First-principles data

r2SCAN+rVV10 gives the etch step (*Si)Si(OH)3 + HCl(g) → *SiH + SiCl(OH)3(g) (HCl breaking the last Si-Si back bond) on (111) surface of silicon with every outermost atom terminated by a single hydrogen atom (1.15 nm² cell) a zero-point correction to the activation barrier (from the adsorbed state) of -0.03 eV, a zero-point correction to the transition-state energy (relative to the separated reactants) of 0.01 eV, a zero-point correction to the adsorption energy before reaction of 0.04 eV and a zero-point correction to the reaction energy (from the separated reactants to the separated products) of 0.04 eV.